silicon vacancy near the interface of SiO₂ with the (001) surface of relaxed Si₀.₇₅Ge₀.₂₅, 7.9 Å into Si₀.₇₅Ge₀.₂₅ from interface 1, local environment 1 Ge + 3 Si by HSE06 (remark: one site in one model; the defect moves or rebonds away from this site) -> net spin magnetic moment in charge state -1 1 μ_B, minimum silicon–silicon separation across the vacancy in the -1 charge state 2.44 angstrom, Hirshfeld spin moment of the Ge atom carrying the most spin, charge state -1 0.41 μ_B
near-interface Al_Ga in an a-Al₂O₃/a-InGaZnO₄ stack, at a depth of 1.1 Å in amorphous InGaZnO₄ from interface 1, 4-fold coordinated by O by HSE06 (remark: one site in one model) -> net spin magnetic moment in charge state +1 1 μ_B, length of the shortest bond formed by the Al atom, with O, charge state +1 1.769 angstrom, net atomic charge on the Al atom from IAO population analysis, charge state +1 1.30 e, Hirshfeld spin moment of the O atom carrying the most spin, charge state +1 0.83 μ_B
single O₂ on free-standing 1L h-BN (one molecule) with a 13-atom vacancy of the three hexagons about one B, each of the 9 rim atoms bonded to one H, at the bottom of the physisorption potential well by rev-vdW-DF2 on r2SCAN+rVV10 geometries -> total spin magnetic moment 2 μ_B
missing indium atom near the interface of In₀.₅Ga₀.₅As coherently grown on InP(001), In₀.₅Ga₀.₅As side of interface 1, depth 5.1 Å, 4 As first neighbours by HSE06 (remark: one site in one model) -> net spin magnetic moment in charge state -1 2 μ_B, minimum arsenic–arsenic separation across the vacancy in the -1 charge state 3.62 angstrom, Hirshfeld spin moment of the As atom carrying the most spin, charge state -1 0.49 μ_B